First-principles data

With r2SCAN+rVV10, we obtain for Ca2LaN2 (R-3m, rhombohedral) a C11 of 137 GPa, a C12 of 39.6 GPa, a C13 of 13.2 GPa, a C33 of 74.9 GPa, a C44 of 2.3 GPa and a C14 of -1.5 GPa.

With r²SCAN, we obtain for perovskite CaPdH3 an electric field gradient (EFG) Vzz at calcium nuclei of 0.00 ×10²¹ V/m², an electric field gradient (EFG) Vzz at palladium nuclei of 0.00 ×10²¹ V/m², an electric field gradient (EFG) Vzz at hydrogen nuclei of 0.46 ×10²¹ V/m², a η of the EFG at H of 0.00, an abs(CQ) for H of 0.032 MHz and a highest zero-field quadrupole resonance frequency of the H nuclei of 0.024 MHz.